Computed values

Compound; Space group; System; Theory; Result
hexagonal Au2Ta; P6_3/mmc, #194; at the lattice parameters of TaRh2; r2SCAN+SOC; computed band gap 0.00 eV
trigonal Pb2S3Sr; P-3m1, #164; -; WC; computed band gap 1.08 eV
monoclinic GaSnTi4; C2/m, #12; -; HSE12s; density of states N(E) averaged over approximately EF ± 0.2 eV 0.432 states/eV per atom
rhombohedral NbP2Y; R-3m, #166; -; PET-MAD-S 1.6 (machine-learned potential); "elastic tensor component C44 93.31 GPa; VRH Poisson's ratio 0.287; longitudinal sound speed in the polycrystalline material 6.140 km/s; vt (polycrystal) 3.354 km/s; elastic-constant Debye temperature TD 417.2 K"
TaPt8; I4/mmm; -0.8% uniaxial strain along [100]; DFT (PBEsol); "density of states N(E) averaged over approximately EF ± 0.2 eV 0.857 states/eV per atom; total energy per atom referenced to zero strain 0.870 meV per atom; σ_uniaxial (tensile > 0) -2.251 GPa"
HfZrNb2V4Ge4; I4mm; -; PET-OMat-S (machine-learned potential); mean atomic volume 16.2 Å³/atom
orthorhombic BaCu3O5Sr; Amm2, #38; (001)-plane biaxial strain: -1%; HSE06 hybrid DFT; computed band gap 0.00 eV
trigonal Cl2Mg2Se; P-3m1, #164; -; TM; electron band mass 0.45 m0